formula; case; theory; remark; shortest Sn–N bond [Å]; maximum Sn–N bond length [Å]; min. Sn-O bond length (to surface) [Å]; Sn-O bond length to surface (max) [Å]; height along the surface normal, measured from the adsorbate-free slab's topmost heavy atom [Å]
hydroxylated monoclinic (-111) HfO2 with surface densities of 2.3 × 10¹⁴ cm⁻² terminal OH, 2.3 × 10¹⁴ cm⁻² bridging OH and 2.3 × 10¹⁴ cm⁻² H2O; "Sn atom (in C8H25N4Sn; bonded to 4 N, and to 2 O of the surface) of reacted Sn(NMe2)4 (turned into C8H25N4Sn (with H from the slab, on Hf and O)), coverage 0.76 per nm²"; r2SCAN+rVV10; other products may be lower; 2.07; 2.47; 2.11; 2.19; 1.3